DFT results

WSi (P4/nmm, #129), Bi atom occupying a Si lattice site (Bi_Si), 1 in 16
functional: PBEsol
density of states within about 0.4 eV of the Fermi energy: 0.293 states/eV per atom

In2GaP2As (Cm), Si substituting for P (site 2 of 4), 1 in 12
functional: HSE06
calculated maximum gap around the Fermi energy: 0.990 eV
calculated gap between the highest occupied and lowest unoccupied levels: 0.000 eV

Rh7Pt5 (C2/m, #12)
functional: HSE06
density of states within about 0.4 eV of the Fermi energy: 1.078 states/eV per atom

Hf3TaNi2 (Fmm2, #42), neutral Ni-on-Hf antisite defect (Ni_Hf) (next to 7 Hf, 4 Ni and 4 Ta), 36-atom cell, from the pure elements
functional: MS1
remark: doubtful: it includes the strain energy of another functional's geometry
defect formation energy: 0.4 eV

L10 MnAl, Sb atom occupying a Mn lattice site (Sb_Mn), 1 in 16
functional: AM05
remark: doubtful: it includes the strain energy of another functional's geometry
substitution energy: 2.2 eV

NaO2Cl(001) surface (C2/c, #15), 11.4 Å film
functional: HSE06
surface energy: 0.2 J/m²

TiSiC2 (P63mc, #186), Sb atom occupying a Si lattice site (Sb_Si), 1 in 8
functional: r²SCAN+rVV10
remark: doubtful: it includes the strain energy of another functional's geometry
substitution energy: 2.9 eV

Rh4Cu5 (I4/mmm, #139), neutral Cu-on-Rh antisite defect (Cu_Rh), 27-atom cell
functional: HSE03
density of states within about 0.4 eV of the Fermi energy: 0.729 states/eV per atom

Cs3AuGe4 (Pmmn)
functional: vdW-DF3-opt1
calculated energy band gap: 0.9 eV

Mg6CuZn (I4/mmm, #139)
functional: PBEsol
elastic stiffness coefficient c33: 48.55 GPa
elastic stiffness coefficient c44: 34.09 GPa
Poisson's ratio (Hill): 0.323
longitudinal sound velocity v_l (polycrystalline): 4.896 km/s
v_t (polycrystal): 2.503 km/s
Θ_D (elastic): 311.3 K

Cu2Ni4Pd (Cm, #8)
functional: PBEsol
remark: doubtful: two programs disagree under PBEsol
density of states within about 0.4 eV of the Fermi energy: 1.374 states/eV per atom

In2AlP2As (P3m1, #156)
functional: HSE06
calculated maximum gap around the Fermi energy: 1.382 eV
calculated gap between the highest occupied and lowest unoccupied levels: 1.382 eV

AcCd2BiO6 (R3)
functional: r2SCAN
calculated maximum gap around the Fermi energy: 1.817 eV
calculated gap between the highest occupied and lowest unoccupied levels: 1.265 eV

Ba4Sb3 (I-43d, #220), neutral interstitial Sb (Sb_i), 28-atom cell, Ba-rich
functional: r2SCAN
defect formation energy: 2.8 eV

WMo9 (P4/mmm), Ta substituting for W, 1 in 4
functional: optPBE-vdW
density of states within about 0.4 eV of the Fermi energy: 0.634 states/eV per atom

Hf4AuGeN2 (P-6m2), neutral Au vacancy, 32-atom cell, from the pure elements
functional: PET-MAD-S 1.6 (machine-learned potential)
defect formation energy: 2.0 eV

V7Fe6(10-11) surface (R-3m, #166), 11.9 Å film
functional: r2SCAN
remark: doubtful
density of states within about 0.2 eV of the Fermi energy: 0.920 states/eV per atom
spin polarisation near the Fermi level: 4.75 %
largest local magnetic moment (spin contribution): 3.100 μB

Co2Pt2NiAl, (110) film, about 8 Å thick
functional: HSE06
calculated energy band gap: 0.0 eV

Cu5Sn (R32, #155)
functional: r2SCAN
remark: doubtful: two programs disagree under PBEsol
k (589 nm): 3.538
real part of the complex refractive index at 193 nm: 1.212

Hf3B2Bi (P63/mmc, #194), neutral N interstitial defect (N_i), 36-atom cell, from the pure elements
functional: TM
remark: doubtful: it includes the strain energy of another functional's geometry
defect formation energy: -1.0 eV

Mn2SCl2 (C2/m, #12)
functional: LDA
largest local magnetic moment (spin contribution): 4.395 μB

Co6SiGe2 (P-62m, #189), Zn atom occupying a Ge lattice site (Zn_Ge), 1 in 6
functional: PBEsol
remark: doubtful
total spin magnetic moment of the cell: 15.86 μB

GaTaO4(001) surface (C2/m, #12), 12.8 Å film
functional: HSE06
conduction band minimum below the vacuum level: 2.7 eV

IrRh2Pt (P4/mmm, #123)
functional: TM
remark: doubtful: it includes the strain energy of another functional's geometry
enthalpy of formation: 0.0 eV per atom